[PET-OMat, on slabs that it relaxed and DFT didn't] hexagonal GdCuSi (#187), face: (0 0 1): ⟨γ⟩_Wulff (MLIP-only slab relaxation) = 1.11 J/m2, area fraction of the dominant facet family in the Wulff shape (slabs relaxed by MLIP only) = 82 %, flatness of the Wulff construction from ML-relaxed slabs without DFT relaxation = 1.14, elongation of the equilibrium crystal habit, based on surface slabs optimised with a machine-learned potential alone = 1, ECS sphericity from surface slabs optimised with an ML potential alone = 0.92, {001} area fraction of the Wulff shape (slabs relaxed by MLIP only) = 2 %
[PET-OMat, on slabs that it relaxed and DFT didn't] BaCd (Pm-3m), face: (1 0 0): ⟨γ⟩_Wulff (MLIP-only slab relaxation) = 0.31 J/m2, area fraction of the dominant facet family in the Wulff shape (slabs relaxed by MLIP only) = 100 %, flatness of the Wulff construction from ML-relaxed slabs without DFT relaxation = 1, elongation of the equilibrium crystal habit, based on surface slabs optimised with a machine-learned potential alone = 1, ECS sphericity from surface slabs optimised with an ML potential alone = 0.90, {100} area fraction of the Wulff shape (slabs relaxed by MLIP only) = 0.0 %